Formula, System, Method, Remark, Result
"RuO₄ on the bare (010) surface of orthorhombic NiSi (Pnma, b the shortest lattice parameter)", molecularly adsorbed at 0.89 per nm², rev-vdW-DF2, "may include a relaxation of the slab itself; partly dissociated, with a bond stretched by over 18%; the thin slab distorts; the surface is metastable, as it has a lower form; at best metastable, as a reacted form is lower in r2SCAN+rVV10", shortest O-Si bond length between adsorbate and surface 1.62 angstrom
COOH on Co/Si-terminated CoSi(100), -, rev-vdW-DF2, -, minimum adsorbate–surface O–Si distance 1.81 angstrom; minimum adsorbate–surface C–Co distance 1.85 angstrom; minimum adsorbate–surface C–Si distance 2.38 angstrom; longest intra-adsorbate O-C bond length 1.33 angstrom; intra-adsorbate O–H bond length 0.98 angstrom
O₃ adsorbed on the hydrogen-terminated Si₀.₅Ge₀.₅(100) surface with a (2×1) dimer reconstruction and a single H on each dimer atom, molecularly adsorbed at 0.82 per nm², r2SCAN+rVV10, "one random arrangement of the alloy; at best metastable, as a reacted form is lower in r2SCAN+rVV10; a bond of the surface opens", shortest O-Si bond length between adsorbate and surface 1.70 angstrom; largest adsorption-induced change in O-O bond length 0.224 angstrom
OSiO adspecies on the Si termination of NbSi₂(10-12), -, rev-vdW-DF2, -, minimum adsorbate–surface O–Si distance 1.73 angstrom; minimum adsorbate–surface O–Nb distance 2.33 angstrom; nearest-neighbor distance from adsorbate Si to surface Si 2.92 angstrom; minimum adsorbate–surface Si–Nb distance 3.08 angstrom; longest intra-adsorbate O-Si bond length 1.76 angstrom
SiCl₃OC(CH₃)(CHC(CH₃)(O)) adsorbed on Si-terminated CoSi₂(111), -, rev-vdW-DF2, "a lower, chelated state may have been missed", minimum adsorbate–surface O–Si distance 1.74 angstrom; minimum adsorbate–surface C–Co distance 2.25 angstrom; minimum adsorbate–surface C–Si distance 1.98 angstrom; longest carbon-carbon bond length in the adsorbate 1.52 angstrom; longest intra-adsorbate C-O bond length 1.43 angstrom; intra-adsorbate O–Si bond length 1.62 angstrom
surface-bound SiH₂OH on silicon-terminated tetragonal WSi₂(112), -, rev-vdW-DF2, "some starts fell apart, so it may be short-lived", minimum adsorbate–surface O–Si distance 1.81 angstrom; minimum adsorbate–surface Si–W distance 2.52 angstrom; nearest-neighbor distance from adsorbate Si to surface Si 2.65 angstrom; intra-adsorbate O–H bond length 0.98 angstrom; intra-adsorbate O–Si bond length 1.89 angstrom; intra-adsorbate Si–H bond length 1.50 angstrom
SiO adsorbed on Si-terminated PtSi(011) (axes b < a < c), -, rev-vdW-DF2, -, minimum adsorbate–surface O–Si distance 1.67 angstrom; minimum adsorbate–surface Si–Pt distance 2.51 angstrom; nearest-neighbor distance from adsorbate Si to surface Si 2.75 angstrom; intra-adsorbate O–Si bond length 1.71 angstrom
H2O adsorbed on Si-terminated tetragonal MoSi2(112) precovered with 14.5 O per nm², 1.24 nm² cell, rev-vdW-DF2, the surface itself rearranges; the layer has a lower arrangement that the search missed; may include a further rebuilding of the surface, minimum adsorbate–surface O–Si distance 1.86 angstrom; longest intra-adsorbate O-H bond length 1.04 angstrom
atomic O adsorbed on Si-terminated TaSi2(10-12), -, rev-vdW-DF2, the surface itself rearranges, minimum adsorbate–surface O–Si distance 1.74 angstrom; minimum adsorbate–surface O–Ta distance 2.10 angstrom
OH adsorbed on amorphous SiO2 with 2.1 OSiMe3 and 2.1 OH per nm², "coverage 0.69 per nm², intact", r2SCAN+rVV10, "distant slab atoms move, so it may depend on the cell's size; one small patch, and a learned potential made the glass; the surface is metastable, as it has a lower form", shortest O-Si bond length between adsorbate and surface 1.65 angstrom; maximum change in O–H bond length upon adsorption -0.012 angstrom
CH₃OH adsorbed on C49 TiSi₂(021) with Si termination (a < c < b setting), -, rev-vdW-DF2, -, minimum adsorbate–surface O–Si distance 2.07 angstrom; intra-adsorbate C–H bond length 1.10 angstrom; intra-adsorbate C–O bond length 1.46 angstrom; intra-adsorbate O–H bond length 0.99 angstrom